DFT results

GFN1-xTB (tight binding) run on Pt3S2Se4 [C2/m, #12], neutral platinum-on-sulfur antisite, simulation box of 27 atoms finished: near-Fermi-level density of states (DOS, window half-width ≈ 0.4 eV) = 0.293 states/eV per atom
PBE+D3(BJ) run on MoS4Ti [P-6m2, #187], neutral sulfur vacancy (next to 3 Mo), simulation box of 24 atoms finished: near-Fermi-level density of states (DOS, window half-width ≈ 0.4 eV) = 0.321 states/eV per atom
optB88-vdW run on C4HfTa3 [R-3m, #166] finished: near-Fermi-level density of states (DOS, window half-width ≈ 0.4 eV) = 0.293 states/eV per atom
DFT-LDA run on Hf2ZrTiSi8 [Pm], As substituting for Si (site 6 of 8), 1 in 16 finished: near-Fermi-level density of states (DOS, window half-width ≈ 0.4 eV) = 0.303 states/eV per atom